Calculated properties

When Tl3Nd2ErSe6 [C2/m] is calculated with hybrid DFT (HSE06) (remark: 4f levels left out), the calculated minimum direct band gap is 2.19 eV, the bandgap calculated with spin–orbit coupling (SOC) is 1.59 eV and the calculated direct band gap with SOC is 2.04 eV.
When CaRhB [#129] is calculated with r²SCAN+rVV10, the abs. cross section per particle volume (small sphere in water, 400–700 nm) is 28 μm²/μm³ and the abs. cross section per particle volume (small sphere in water, 700–1350 nm) is 8.6 μm²/μm³.
When Pt9Sn2Sb [#123] is calculated with DFT (r2SCAN), the antimony 5s occupation number per atom is 1.7, the occupied Sb 5s band centre relative to EF is -10.77 eV, the antimony 5p occupation number per atom is 3.0 and the occupied Sb 5p band centre relative to EF is -6.28 eV.
We ran DFT (r2SCAN) on NaHg6Tl [P4/mmm] and found that its interband contribution to ε2 at 0.5 eV is 91, its interband contribution to ε2 at 0.75 eV is 46, its interband contribution to ε2 at 1 eV is 30, its interband contribution to ε2 at 1.25 eV is 18, its interband contribution to ε2 at 1.5 eV is 13 and its interband contribution to ε2 at 2 eV is 13.